Formula & Case & Functional & Result \\
\hline
B-substituted polar orthorhombic Hf₀.₅Zr₀.₅O₂ with B on 12.5% of cation sites and 3.12% of the O sites vacant to compensate it & fully relaxed, single Hf₁₄Zr₁₄B₄O₆₂ SQS & LDA & mean strain-clamped static permittivity, electronic plus ionic 21.7; static dielectric tensor component ε11 at fixed strain, with 1 along the long axis a 18.8; static dielectric constant along b at fixed strain 21.8; static dielectric constant parallel to the polarization axis c at constant strain 24.7 \\
P21/c Hf₀.₇₅Zr₀.₂₅O₂ with 6.25% of the cations replaced by Sr, charge-balanced by O vacancies at 3.12% site concentration & fully relaxed, single Hf₂₃Zr₇Sr₂O₆₂ SQS & r2SCAN & mean strain-clamped static permittivity, electronic plus ionic 18.4; smallest principal static relative permittivity, strain-clamped 15.6; second-largest principal static permittivity at constant strain 19.6; ε_max^S (static, largest principal value) 20.2 \\